crystal & symmetry & functional & result \\
\hline
tetragonal InGaN$_{2}$ & No. 122 & r2SCAN & lattice thermal conductivity along a at 300 K by the Boltzmann equation in r2SCAN 64.20 W/(m K); lattice thermal conductivity along b at 300 K by the Boltzmann equation in r2SCAN 64.20 W/(m K); lattice thermal conductivity along c at 300 K by the Boltzmann equation in r2SCAN 60.64 W/(m K); free path beyond which half of the heat is carried at 300 K by the Boltzmann equation in r2SCAN 231.8 nm; mean lattice thermal conductivity with one isotope of each element at 300 K by the Boltzmann equation in r2SCAN 66.19 W/(m K); share of the heat-carrying phonons' scattering that is by four-phonon collisions at 300 K by the Boltzmann equation in r2SCAN 4.0 % \\
CdI2-type HfS$_{2}$ & - & r2SCAN+D4 & lattice thermal conductivity along a at 300 K by the Boltzmann equation in r2SCAN 18.57 W/(m K); lattice thermal conductivity along b at 300 K by the Boltzmann equation in r2SCAN 18.57 W/(m K); lattice thermal conductivity along c at 300 K by the Boltzmann equation in r2SCAN 1.97 W/(m K); share of the heat-carrying phonons' scattering that is by four-phonon collisions at 300 K by the Boltzmann equation in r2SCAN 7.1 %; free path beyond which half of the heat is carried at 300 K by the Boltzmann equation in r2SCAN 84.0 nm; mean lattice thermal conductivity with one isotope of each element at 300 K by the Boltzmann equation in r2SCAN 13.12 W/(m K) \\
Ag2InGaTe4 & I-4 & r2SCAN & lattice thermal conductivity along a at 300 K by the Boltzmann equation in r2SCAN 1.73 W/(m K); lattice thermal conductivity along b at 300 K by the Boltzmann equation in r2SCAN 1.73 W/(m K); lattice thermal conductivity along c at 300 K by the Boltzmann equation in r2SCAN 1.64 W/(m K); free path beyond which half of the heat is carried at 300 K by the Boltzmann equation in r2SCAN 106.4 nm; mean lattice thermal conductivity with one isotope of each element at 300 K by the Boltzmann equation in r2SCAN 1.70 W/(m K); share of the heat-carrying phonons' scattering that is by four-phonon collisions at 300 K by the Boltzmann equation in r2SCAN 25.0 % \\
RbNaO & P4/nmm & r2SCAN & lattice thermal conductivity along a at 300 K by the Boltzmann equation in r2SCAN 2.39 W/(m K); lattice thermal conductivity along b at 300 K by the Boltzmann equation in r2SCAN 2.39 W/(m K); lattice thermal conductivity along c at 300 K by the Boltzmann equation in r2SCAN 1.12 W/(m K); free path beyond which half of the heat is carried at 300 K by the Boltzmann equation in r2SCAN 2.4 nm; mean lattice thermal conductivity with one isotope of each element at 300 K by the Boltzmann equation in r2SCAN 1.97 W/(m K); share of the heat-carrying phonons' scattering that is by four-phonon collisions in r2SCAN at 300 K 23 % \\
monoclinic La$_{2}$MgTiO$_{6}$ & No. 14 & r2SCAN & lattice thermal conductivity along a at 300 K by the Boltzmann equation in r2SCAN 4.77 W/(m K); lattice thermal conductivity along b at 300 K by the Boltzmann equation in r2SCAN 3.84 W/(m K); lattice thermal conductivity along c at 300 K by the Boltzmann equation in r2SCAN 4.66 W/(m K); free path beyond which half of the heat is carried at 300 K by the Boltzmann equation in r2SCAN 73.5 nm; mean lattice thermal conductivity with one isotope of each element at 300 K by the Boltzmann equation in r2SCAN 4.32 W/(m K); share of the heat-carrying phonons' scattering that is by four-phonon collisions at 300 K by the Boltzmann equation in r2SCAN 5.5 % \\
tetragonal Cu$_{2}$GaAlS$_{4}$ & No. 82 & r2SCAN & lattice thermal conductivity along a at 300 K by the Boltzmann equation in r2SCAN 8.31 W/(m K); lattice thermal conductivity along b at 300 K by the Boltzmann equation in r2SCAN 8.31 W/(m K); lattice thermal conductivity along c at 300 K by the Boltzmann equation in r2SCAN 7.93 W/(m K); free path beyond which half of the heat is carried at 300 K by the Boltzmann equation in r2SCAN 289.4 nm; mean lattice thermal conductivity with one isotope of each element at 300 K by the Boltzmann equation in r2SCAN 8.22 W/(m K); share of the heat-carrying phonons' scattering that is by four-phonon collisions at 300 K by the Boltzmann equation in r2SCAN 12.7 % \\
trigonal In$_{4}$Sb$_{2}$S$_{9}$ & No. 165 & r2SCAN+rVV10 & lattice thermal conductivity along a at 300 K by the Boltzmann equation in r2SCAN 1.23 W/(m K); lattice thermal conductivity along b at 300 K by the Boltzmann equation in r2SCAN 1.23 W/(m K); lattice thermal conductivity along c at 300 K by the Boltzmann equation in r2SCAN 1.61 W/(m K); free path beyond which half of the heat is carried at 300 K by the Boltzmann equation in r2SCAN 15.7 nm; mean lattice thermal conductivity with one isotope of each element at 300 K by the Boltzmann equation in r2SCAN 1.37 W/(m K); share of the heat-carrying phonons' scattering that is by four-phonon collisions at 300 K by the Boltzmann equation in r2SCAN 9.6 % \\
double perovskite Ba$_{2}$InSbO$_{6}$ & - & r2SCAN & lattice thermal conductivity along a at 300 K by the Boltzmann equation in r2SCAN 5.17 W/(m K); lattice thermal conductivity along b at 300 K by the Boltzmann equation in r2SCAN 5.17 W/(m K); lattice thermal conductivity along c at 300 K by the Boltzmann equation in r2SCAN 5.17 W/(m K); free path beyond which half of the heat is carried at 300 K by the Boltzmann equation in r2SCAN 9.2 nm; mean lattice thermal conductivity with one isotope of each element at 300 K by the Boltzmann equation in r2SCAN 5.18 W/(m K); share of the heat-carrying phonons' scattering that is by four-phonon collisions at 300 K by the Boltzmann equation in r2SCAN 18.6 % \\
monoclinic In$_{3}$AsSe$_{3}$ & No. 8 & r2SCAN+rVV10 & lattice thermal conductivity along a at 300 K by the Boltzmann equation in r2SCAN 1.88 W/(m K); lattice thermal conductivity along b at 300 K by the Boltzmann equation in r2SCAN 3.46 W/(m K); lattice thermal conductivity along c at 300 K by the Boltzmann equation in r2SCAN 1.72 W/(m K); free path beyond which half of the heat is carried at 300 K by the Boltzmann equation in r2SCAN 21.5 nm; mean lattice thermal conductivity with one isotope of each element at 300 K by the Boltzmann equation in r2SCAN 2.35 W/(m K); share of the heat-carrying phonons' scattering that is by four-phonon collisions at 300 K by the Boltzmann equation in r2SCAN 34.1 % \\
Cu2Al2TeSe3 & C2 & r2SCAN & lattice thermal conductivity along a at 300 K by the Boltzmann equation in r2SCAN 6.13 W/(m K); lattice thermal conductivity along b at 300 K by the Boltzmann equation in r2SCAN 5.19 W/(m K); lattice thermal conductivity along c at 300 K by the Boltzmann equation in r2SCAN 5.88 W/(m K); free path beyond which half of the heat is carried at 300 K by the Boltzmann equation in r2SCAN 148.3 nm; mean lattice thermal conductivity with one isotope of each element at 300 K by the Boltzmann equation in r2SCAN 5.77 W/(m K); share of the heat-carrying phonons' scattering that is by four-phonon collisions at 300 K by the Boltzmann equation in r2SCAN 13.7 % \\
tetragonal In$_{2}$TeSe$_{4}$ & No. 87 & r2SCAN+rVV10 & lattice thermal conductivity along a at 300 K by the Boltzmann equation in r2SCAN 2.93 W/(m K); lattice thermal conductivity along b at 300 K by the Boltzmann equation in r2SCAN 2.93 W/(m K); lattice thermal conductivity along c at 300 K by the Boltzmann equation in r2SCAN 3.94 W/(m K); free path beyond which half of the heat is carried at 300 K by the Boltzmann equation in r2SCAN 50.4 nm; mean lattice thermal conductivity with one isotope of each element at 300 K by the Boltzmann equation in r2SCAN 3.30 W/(m K); share of the heat-carrying phonons' scattering that is by four-phonon collisions at 300 K by the Boltzmann equation in r2SCAN 11.3 % \\
cubic Mg$_{3}$ZnTe$_{4}$ & No. 215 & r2SCAN & lattice thermal conductivity along a at 300 K by the Boltzmann equation in r2SCAN 11.65 W/(m K); lattice thermal conductivity along b at 300 K by the Boltzmann equation in r2SCAN 11.65 W/(m K); lattice thermal conductivity along c at 300 K by the Boltzmann equation in r2SCAN 11.65 W/(m K); free path beyond which half of the heat is carried at 300 K by the Boltzmann equation in r2SCAN 195.4 nm; mean lattice thermal conductivity with one isotope of each element at 300 K by the Boltzmann equation in r2SCAN 12.14 W/(m K); share of the heat-carrying phonons' scattering that is by four-phonon collisions at 300 K by the Boltzmann equation in r2SCAN 17.5 % \\
chalcopyrite MgSnAs$_{2}$ & - & r2SCAN+rVV10 & lattice thermal conductivity along a at 300 K by the Boltzmann equation in r2SCAN 12.89 W/(m K); lattice thermal conductivity along b at 300 K by the Boltzmann equation in r2SCAN 12.89 W/(m K); lattice thermal conductivity along c at 300 K by the Boltzmann equation in r2SCAN 13.49 W/(m K); free path beyond which half of the heat is carried at 300 K by the Boltzmann equation in r2SCAN 280.7 nm; mean lattice thermal conductivity with one isotope of each element at 300 K by the Boltzmann equation in r2SCAN 13.35 W/(m K); share of the heat-carrying phonons' scattering that is by four-phonon collisions at 300 K by the Boltzmann equation in r2SCAN 11.0 % \\
hexagonal Ga$_{3}$AlSe$_{4}$ & No. 186 & r2SCAN+rVV10 & lattice thermal conductivity along a at 300 K by the Boltzmann equation in r2SCAN 25.54 W/(m K); lattice thermal conductivity along b at 300 K by the Boltzmann equation in r2SCAN 25.54 W/(m K); lattice thermal conductivity along c at 300 K by the Boltzmann equation in r2SCAN 0.85 W/(m K); free path beyond which half of the heat is carried at 300 K by the Boltzmann equation in r2SCAN 111.9 nm; mean lattice thermal conductivity with one isotope of each element at 300 K by the Boltzmann equation in r2SCAN 18.62 W/(m K); share of the heat-carrying phonons' scattering that is by four-phonon collisions at 300 K by the Boltzmann equation in r2SCAN 8.6 % \\
monoclinic ZrS$_{3}$ & No. 11 & r2SCAN+D4 & lattice thermal conductivity along a at 300 K by the Boltzmann equation in r2SCAN 11.38 W/(m K); lattice thermal conductivity along b at 300 K by the Boltzmann equation in r2SCAN 23.38 W/(m K); lattice thermal conductivity along c at 300 K by the Boltzmann equation in r2SCAN 1.59 W/(m K); share of the heat-carrying phonons' scattering that is by four-phonon collisions at 300 K by the Boltzmann equation in r2SCAN 9.6 %; free path beyond which half of the heat is carried at 300 K by the Boltzmann equation in r2SCAN 67.6 nm; mean lattice thermal conductivity with one isotope of each element at 300 K by the Boltzmann equation in r2SCAN 12.26 W/(m K) \\
cubic La$_{2}$Sn$_{2}$O$_{7}$ & No. 227 & r2SCAN & lattice thermal conductivity along a at 300 K by the Boltzmann equation in r2SCAN 7.23 W/(m K); lattice thermal conductivity along b at 300 K by the Boltzmann equation in r2SCAN 7.23 W/(m K); lattice thermal conductivity along c at 300 K by the Boltzmann equation in r2SCAN 7.23 W/(m K); free path beyond which half of the heat is carried at 300 K by the Boltzmann equation in r2SCAN 135.5 nm; mean lattice thermal conductivity with one isotope of each element at 300 K by the Boltzmann equation in r2SCAN 7.26 W/(m K); share of the heat-carrying phonons' scattering that is by four-phonon collisions at 300 K by the Boltzmann equation in r2SCAN 6.7 % \\